Task: estimate the vdW-DF-cx result for monoclinic YZrSn2 (Pm, No. 6).
Answer: DOS within ~0.4 eV of EF 0.452 states/eV per atom

Task: estimate the optPBE-vdW result for TiSn3S6Te2 (P3m1).
Answer: DOS within ~0.4 eV of EF 0.339 states/eV per atom

Task: estimate the TASK result for tetragonal CdMnSn (P4/nmm, No. 129) (remark: not the ground state).
Answer: DOS within ~0.4 eV of EF 0.437 states/eV per atom and largest atomic spin magnetic moment 4.170 μ_B

Q: What does r2SCAN give for gamma-TiAl (P4/mmm)?
A: The DOS within ~0.4 eV of EF is 0.812 states/eV per atom.

Task: estimate the BEEF-vdW result for monoclinic InGaAl4N2As4 (Cm, No. 8).
Answer: DOS within ~0.4 eV of EF 0.082 states/eV per atom

Q: What does TM give for rhombohedral MnMo3S8 (R-3m, No. 166)?
A: The DOS within ~0.4 eV of EF is 0.549 states/eV per atom, the spin polarization P close to the Fermi level is 15.60 % and the largest atomic spin magnetic moment is 2.595 μ_B.

Task: estimate the AM05 result for Ni2MnCu (C2/c) (remark: not the ground state).
Answer: DOS within ~0.4 eV of EF 1.032 states/eV per atom, spin polarization P close to the Fermi level -17.15 % and largest atomic spin magnetic moment 3.253 μ_B

Task: estimate the PBEsol result for monoclinic CaFeO2 (C2/m, No. 12).
Answer: DOS within ~0.4 eV of EF 0.439 states/eV per atom, spin polarization P close to the Fermi level -55.05 %, maximum zone-centre vibrational frequency of the computational cell 622.0 cm-1 and largest atomic spin magnetic moment 2.402 μ_B